Calculated properties

crystal & space group & system & theory & result \\
\hline
rhombohedral TiNb2O5 & #148 & - & r²SCAN+U & calculated energy band gap 0.16 eV \\
monoclinic Sn2VO6 & #4 & - & r²SCAN+U+rVV10 & heat of formation -2.13 eV per atom \\
orthorhombic Li2CdSnTe4(120) surface & #31 & - & r²SCAN+rVV10 & surface energy σ 0.30 J/m2 \\
ScTaFe4Al2 & P4/mmm & double counting: fixed, bands: r2scan, kelvin: 600 & r²SCAN+DMFT at 600 K with a fixed double counting & magnetic-ion character at the poorer band edge in DMFT, set to 0 if gapless or if a wide band determines the gap 0.00 % \\